[HSE06] normal spinel Zn2SnO4 (Fd-3m), on the lattice of Zn2PbO4: calculated VBM–CBM gap = 2.19 eV
[r²SCAN] IrKTe2 (P6_3/mmc): average electron effective mass = 0.28 m0
[PET-OMat-S (machine-learned potential)] NiPd5Ta4 (Cmmm): bulk modulus B_0 = 182 GPa
[vdW-DF2] Rb2NaInBr4 (P2/m): V/N = 38.5 Å³ per atom